First-principles data

| Compound | Space group | System | Theory | Remark | Result |
|---|---|---|---|---|---|
| ZnTe | - | sheared by +3% between the [001] and [110] axes | PBEsol+U | - | energy relative to the unstrained structure 2.500 meV per atom; shear stress component 0.950 GPa |
| Ag2CdGeSeTe3 | Cm | -1% [100] uniaxial strain | vdW-DF-C09 | - | energy relative to the unstrained structure 0.250 meV per atom; uniaxial stress σ (positive in tension) -0.281 GPa |
| ordered Sn0.5Ge0.5S2 | I-4 | biaxially strained by +1.5% in the (100) plane | PET-OMAD-S (machine-learned potential) | - | energy relative to the unstrained structure 1.419 meV per atom; average in-plane normal stress (+ tensile, − compressive) 0.598 GPa |
| BeSe | P4/nmm | -1% [100] uniaxial strain | PET-OMAD-S+D3(BJ) (machine-learned potential) | - | energy relative to the unstrained structure 0.720 meV per atom; uniaxial stress σ (positive in tension) -1.380 GPa |
| BaCuSn3 | I4mm | biaxially strained by -0.5% in the (100) plane | MACE-MPA-0 (machine-learned potential) | - | energy relative to the unstrained structure 0.215 meV per atom; average in-plane normal stress (+ tensile, − compressive) -0.254 GPa |
| Rb4HCl2Br | P2/m | +1% [100] uniaxial strain | GGA-PBEsol | - | energy relative to the unstrained structure 0.170 meV per atom; uniaxial stress σ (positive in tension) 0.157 GPa |
| TaN | P-62m | -0.8% biaxial strain in the (0001) plane | PET-OMat-S (machine-learned potential) | - | energy relative to the unstrained structure 3.009 meV per atom; average in-plane normal stress (+ tensile, − compressive) -5.299 GPa |
| CsAgMgTe2 | I-4m2 | +3% strain along the [100] axis, no transverse cell relaxation | r2SCAN+rVV10 | - | energy relative to the unstrained structure 4.603 meV per atom; uniaxial stress σ (positive in tension) 1.484 GPa |
| BSi2P | I-42d | +2.4% [100] uniaxial strain | PET-MAD-S 1.6+D3(BJ) (machine-learned potential) | - | energy relative to the unstrained structure 4.441 meV per atom; uniaxial stress σ (positive in tension) 3.976 GPa |
| cubic CdO2 | Pa-3 | -3.6% (110) biaxial strain, out-of-plane dimension fixed | GGA-PBEsol | - | energy relative to the unstrained structure 29.65 meV per atom; average in-plane normal stress (+ tensile, − compressive) -11.55 GPa |
| BaTiF6 | R-3m | +1.2% [11-20] uniaxial strain | r²SCAN | - | energy relative to the unstrained structure 0.513 meV per atom; uniaxial stress σ (positive in tension) 0.931 GPa |
| B2NP | Pmn2_1 | sheared by +1.8% between the [100] and [010] axes | GGA-PBEsol | - | energy relative to the unstrained structure 1.793 meV per atom; shear stress component 3.733 GPa |
| Pb5SnS5Se | P3m1 | biaxially strained by +1.2% in the (0001) plane | GGA-PBEsol | - | energy relative to the unstrained structure 1.825 meV per atom; average in-plane normal stress (+ tensile, − compressive) 0.936 GPa |
| BaV2PdO8 | P-3 | biaxially strained by +1% in the (11-20) plane | SevenNet-l3i5 (machine-learned potential) | - | energy relative to the unstrained structure 0.713 meV per atom; average in-plane normal stress (+ tensile, − compressive) 0.731 GPa |
| CsK2ScP2O8 | P-3m1 | +2.4% uniaxial strain along [11-20] | GGA-PBEsol | - | energy relative to the unstrained structure 3.306 meV per atom; uniaxial stress σ (positive in tension) 3.036 GPa |
| CsKNa2Te2 | P4mm | +2.4% biaxial strain in the (110) plane | GGA-PBEsol | - | energy relative to the unstrained structure 4.032 meV per atom; average in-plane normal stress (+ tensile, − compressive) 0.692 GPa |
| BaCO3 | R3m | biaxially strained by -0.5% in the (0001) plane | rev-vdW-DF2 | - | energy relative to the unstrained structure 0.253 meV per atom; average in-plane normal stress (+ tensile, − compressive) -0.487 GPa |
| WMo2S5Te | P3m1 | biaxially strained by -0.5% in the (0001) plane | LDA | - | energy relative to the unstrained structure 0.702 meV per atom; average in-plane normal stress (+ tensile, − compressive) -1.308 GPa |
| Tl3TeBr | C2/m | biaxially strained by +1.5% in the (100) plane | r²SCAN | - | energy relative to the unstrained structure 0.910 meV per atom; average in-plane normal stress (+ tensile, − compressive) 0.237 GPa |
| ordered Ga0.6Al0.4P0.2As0.8 | R3m | -2.4% strain along the [11-20] axis, no transverse cell relaxation | r²SCAN | - | energy relative to the unstrained structure 6.220 meV per atom; uniaxial stress σ (positive in tension) -3.804 GPa |
| TeS2 | C2 | sheared by +4.5% between the [001] and [010] axes | PET-MAD-S 1.6+D3(BJ) (machine-learned potential) | doubtful: it relaxed to a cell whose proportions differ from the given one's by over 8% | energy relative to the unstrained structure 5.680 meV per atom; shear stress component 1.501 GPa |
| CsKAgSb | P21/m | -2.4% biaxial strain in the (001) plane | BEEF-vdW | - | energy relative to the unstrained structure 2.372 meV per atom; average in-plane normal stress (+ tensile, − compressive) -0.374 GPa |
| KSr2O6I | R-3 | biaxially strained by +1.5% in the (11-20) plane | GGA-PBEsol | - | energy relative to the unstrained structure 2.053 meV per atom; average in-plane normal stress (+ tensile, − compressive) 1.396 GPa |
| CuAgHgSnSe2Te2 | C2 | biaxially strained by +0.8% in the (010) plane | HSE06 | - | energy relative to the unstrained structure 0.572 meV per atom; average in-plane normal stress (+ tensile, − compressive) 0.392 GPa |
| wurtzite CdSe | P63mc | +1% biaxial strain in the (10-10) plane | PBEsol+D3(BJ) | - | energy relative to the unstrained structure 1.125 meV per atom; average in-plane normal stress (+ tensile, − compressive) 0.680 GPa |
| β-GaN | - | +2.25% strain along the [111] axis, no transverse cell relaxation | r²SCAN | - | energy relative to the unstrained structure 7.010 meV per atom; uniaxial stress σ (positive in tension) 8.787 GPa |
| tetradymite-type Bi2Te2Se | R-3m | +1.8% shear strain between [11-20] and [1-100] | GFN1-xTB (tight binding) | - | energy relative to the unstrained structure 0.759 meV per atom; shear stress component 0.477 GPa |
| Si5C3 | I-42m | +3% uniaxial strain along [001], other dimensions held | r²SCAN | - | energy relative to the unstrained structure 10.32 meV per atom; uniaxial stress σ (positive in tension) 8.855 GPa |
| Ti2AgAl3 | Cmmm | biaxially strained by -1.5% in the (010) plane | EAM (force field) | doubtful: it relaxed to a cell whose proportions differ from the given one's by over 8% | energy relative to the unstrained structure 1.387 meV per atom; average in-plane normal stress (+ tensile, − compressive) -0.881 GPa |
| Sc2ZrIn | P4/mmm | biaxially strained by -2% in the (001) plane | GGA-PBEsol | doubtful | energy relative to the unstrained structure 3.954 meV per atom |
| Ni2Ga2Al | P-3m1 | biaxially strained by +0.5% in the (0001) plane | PET-OMAD-S (machine-learned potential) | - | energy relative to the unstrained structure 0.579 meV per atom; average in-plane normal stress (+ tensile, − compressive) 1.374 GPa |
| Ru | - | -2% [1-100] uniaxial strain | HSE06 | doubtful | energy relative to the unstrained structure 10.46 meV per atom |